DFT results

Within r2SCAN+SOC, lead substituting for gallium (next to 1 P and 3 Sb) in Ga4InP2Sb3 [Cm] (1 in every 12 substituted) (remark: doubtful: it includes the strain energy of another functional's geometry) is found to have a substitution energy of 1.63 eV.

Within r²SCAN, nitrogen substituting for carbon in AlC2V3 [P63/mmc] (1 in every 16 substituted) is found to have a substitution energy of -1.02 eV.

Scandium substituting for yttrium in perovskite GaO3Y [Pnma] (1 in every 8 substituted) was studied in WC (remark: doubtful: it includes the strain energy of another functional's geometry), where its substitution energy equals 0.60 eV.

Within PBEsol, Cl substituting for O (next to 2 Ti) in Ba3Ti2PbO9 [P-3m1] (1 in 18) is found to have a substitution energy of 2.29 eV.

Within r2SCAN+rVV10+SOC, V substituting for Mo in NbMo2Si6 [C222] (1 in 8) (remark: doubtful: it includes the strain energy of another functional's geometry) is found to have a substitution energy of -0.05 eV.

Carbon substituting for phosphorus in As2In6PSb3 [P3m1] (1 in every 4 substituted) was studied in PBEsol, where its substitution energy equals 3.28 eV.

Within SevenNet-0 (machine-learned potential), copper substituting for nickel in MgNi2P2 [I4/mmm] (1 in every 10 substituted) is found to have a substitution energy of 0.77 eV.

Silver substituting for copper in stannite Cu2SiTe4Zn (1 in every 8 substituted) was studied in HSE06, where its substitution energy equals 0.28 eV.

Within PET-OMAD-S (machine-learned potential), Bi substituting for W in WPt2 [Immm] (1 in 9) is found to have a substitution energy of 2.45 eV.

Silver substituting for germanium (site 2 of 2) in GePd2 [P31m] (1 in every 9 substituted) was studied in HSE06 (remark: doubtful), where its substitution energy equals 1.97 eV.

Within PBEsol, S substituting for As (site 3 of 8) in In5Al3As8 [R3m] (1 in 24) (remark: doubtful: it relaxed to a cell whose proportions differ from the given one's by over 8%) is found to have a substitution energy of 0.19 eV.

Ni substituting for Co in Co2AlSi2 [P-3m1] (1 in 18) was studied in optB86b-vdW (remark: doubtful: it includes the strain energy of another functional's geometry), where its substitution energy equals 0.02 eV.

Within r²SCAN, tin substituting for antimony in RhSbSe [P213] (1 in every 16 substituted) (remark: doubtful) is found to have a substitution energy of 0.78 eV.

Within PBEsol, gold substituting for hafnium in HfNi2Si2 [I4/mmm] (1 in every 5 substituted) is found to have a substitution energy of 3.92 eV.

Within PBEsol, bismuth substituting for tin in Al2O8SnW [Cm] (1 in every 4 substituted) is found to have a substitution energy of 2.85 eV.

C substituting for N (next to 2 Hf and 4 Ti) in Hf3TiN4 [P4/mmm] (1 in 16) was studied in HSE06, where its substitution energy equals 0.90 eV.

Germanium substituting for indium in BaCa2In2Mg2 [R-3m] (1 in every 8 substituted) was studied in r2SCAN+SOC, where its substitution energy equals -0.30 eV.

Within r2SCAN+rVV10, copper substituting for ruthenium in Ge2RuV5 [P-4m2] (1 in every 4 substituted) is found to have a substitution energy of 2.05 eV.

Beryllium substituting for zinc in copper zinc tin sulfide (Cu2ZnSnS4) [I-4] (1 in every 4 substituted) was studied in HSE06 (remark: doubtful: it includes the strain energy of another functional's geometry), where its substitution energy equals -0.27 eV.

Within BEEF-vdW, silicon substituting for gallium in AsBGaP [R3m] (-1.2% biaxial strain in the (0001) plane (indexed on the ordered cell), 1 in 7) (remark: doubtful) is found to have a substitution energy of 0.78 eV.

Carbon substituting for nitrogen (next to 1 Li, 1 Nb and 4 Sc) in LiN4NbSc2 [Fmm2] (1 in every 16 substituted) was studied in HSE06, where its substitution energy equals 4.50 eV.

Indium substituting for gold in Au4Cu4Ge [I4/mmm] (1 in every 12 substituted) was studied in optB88-vdW (remark: doubtful: it includes the strain energy of another functional's geometry), where its substitution energy equals 0.15 eV.

Arsenic substituting for germanium (site 1 of 4) in Ge7Si5Sn2 [I-4m2] (1 in every 14 substituted) was studied in PBEsol, where its substitution energy equals 0.47 eV.

Fe substituting for Si (site 4 of 4) in SiO2 [P1] (1 in 8) was studied in HSE06 (remark: doubtful: it includes the strain energy of another functional's geometry), where its substitution energy equals 6.37 eV.